Calculated properties

Sb$_2$SeTe$_2$, 2D form, bilayer, parallel stacking, Te over Se
functional: PBE+D3(BJ)
remark: doubtful
ionization potential: 5.3 eV

Mn$_2$Fe$_2$Pt$_2$CoNi (Pm), superlattice with a 1 + 1 repeat
functional: LAK
remark: doubtful: it includes the strain energy of another functional's geometry
formation energy: 0.0 eV atom⁻¹

tungsten disulphide, 2D form, double layer, interlayer rotation 180°, S–S eclipsed across the interface
functional: PBE+D3(BJ)
EA: 3.8 eV

Bi2Se3, sheet, two layers, turned 180°, Se over Bi
functional: PBE+D3(BJ)
calculated E$_{gap}$: 0.5 eV

VSSe, 2D form, parallel bilayer, Se-on-Se stacking
functional: LDA (VWN)
mean density of states in a window of roughly ±0.2 eV centred on E$_F$: 0.826 states/eV per atom
largest local magnetic moment (spin contribution): 0.000 μB

RuCoNi (P3m1)
functional: MACE-MPA-0 (machine-learned potential)
B$_0$: 228 GPa

Cd4S2TeSe (P-4m2), 1 + 1 superlattice
functional: WC
hole eff. mass (directional harmonic avg.): 0.148 m0

SrCaCo2O4 (P4/mmm), 1 + 1 superlattice
functional: BLYP
magnetization M: 0.5 Bohr magnetons per atom

PbSnSSe (P4/mmm)
functional: PBE
formation energy: -0.5 eV atom⁻¹

HfTiZr$_2$N$_4$ (P-6m2), superlattice with a 1 + 1 repeat
functional: PBEsol
mean density of states in a window of roughly ±0.4 eV centred on E$_F$: 0.289 states/eV per atom

CoPdNi$_2$Ge$_2$Si$_2$ (Pm), superlattice with a 1 + 1 repeat
functional: PET-OMat-S (machine-learned potential)
B$_0$: 151 GPa

TiNbSi$_2$ (Immm)
functional: PBEsol
mean density of states in a window of roughly ±0.4 eV centred on E$_F$: 0.525 states/eV per atom

zirconium ditelluride, 2D form, double layer, interlayer rotation 180°, Te–Te eclipsed across the interface
functional: PBE+D3(BJ)
work function Φ: 4.8 eV

CoPtNi (P3m1)
functional: EAM (force field)
mean atomic volume: 12 Å³ per atom

Al$_2$AsPS$_4$Se$_4$ (P-4), superlattice with a 2 + 2 repeat
functional: PBE+D3(BJ)
remark: doubtful
c: 16.99 angstrom

Pb$_4$MnFeSe$_4$Te$_2$ (P3m1), superlattice with a 1 + 1 repeat
functional: PET-OMat-S (machine-learned potential)
B$_0$: 46 GPa

RbAu3PI (P3m1)
functional: PBEsol
formation energy: -0.3 eV atom⁻¹

Ca$_4$AsPO (P4/mmm), superlattice with a 2 + 2 repeat
functional: PBEsol
hole eff. mass (directional harmonic avg.): 0.351 m0

RuPtIr2Co2 (Pm), 1 + 1 superlattice
functional: SevenNet-l3i5 (machine-learned potential)
mean atomic volume: 14 Å³ per atom

ZrSnO$_4$ (P2$_1$/c)
functional: PBEsol
mean atomic volume: 12 Å³ per atom

GeSSe (P3m1)
functional: PBE+D3(BJ)
arithmetic mean of the Voigt and Reuss shear moduli: 21.71 GPa
Hill-averaged Young's modulus: 54.99 GPa
elastic modulus C$_{11}$: 125.0 GPa
elastic modulus C$_{12}$: 42.93 GPa
elastic modulus C$_{13}$: 17.27 GPa
elastic modulus C$_{33}$: 32.73 GPa

TiTaWVC$_2$ (Pm), superlattice with a 2 + 2 repeat
functional: r2SCAN
mean atomic volume: 12 Å³ per atom

SnSSe, sheet
functional: GLLB-SC
calculated E$_{gap}$: 1.9 eV

gallium(II) sulfide, 2D form, bilayer, 180° twist, S above a hollow site
functional: SCAN
EA: 3.8 eV